monoclinic HfO2 [P21/c], pair made of a scandium-for-hafnium substitution and hydrogen in an interstitial position, charge +1, spin 1/2, about C1 symmetry, nucleus: Hf with 7 O at 2.05 to 2.21 Å, 2.19 Å from the atom with the most spin by HSE06 (remark: the isotropic part lacks core polarization) => smallest-magnitude principal value of the ¹⁷⁷Hf hyperfine tensor -15.1 MHz, ¹⁷⁷Hf principal hyperfine coupling constant (middle by magnitude) -15.5 MHz, ¹⁷⁷Hf HFC principal value Aii (greatest in magnitude) -17.7 MHz